SnPt3S8 (space group C2/m), +1.2% biaxial strain in the (100) plane; DFT (LDA); conduction-band effective mass: 0.38 m₀
In7Te (space group Fm-3m), +1.6% uniaxial strain along [111], other dimensions held; HSE12s+SOC; calculated bandgap: 0.0 eV
monoclinic Al2SeSCl2 (space group Pm, #6); r²SCAN+D3(BJ); median optical transition energy E_med: 8.090 eV
stannite copper cadmium tin sulphide, uniaxial [110] strain of +0.5%; DFT-HSE06; mean ε_trans: -0.159 %
In2AlGa5P6As2 (space group Pm), on the lattice of In2AlGa5P6Sb2; DFT-HSE06; calculated bandgap: 1.3 eV
V3Ru2 (space group P4/mmm), -1% biaxial strain in the (110) plane; SevenNet-0 (machine-learned potential); cell volume per atom: 13 Å³/atom
tetragonal Sc2Au (space group I4/mmm, #139); DFT-HSE06; N(E) within ~0.2 eV of E_F: 0.786 states/eV per atom; average band velocity magnitude at E_F: 6.034 10⁵ m/s
AlB2-type niobium diboride (space group P6/mmm, #191), sheared by +4.5% between the [1-100] and [11-20] axes; DFT-r2SCAN; mean nearest-neighbor separation: 1.976 Å; shortest B nearest-neighbour distance: 1.755 Å; maximum first-shell B–neighbour separation r_max: 1.831 Å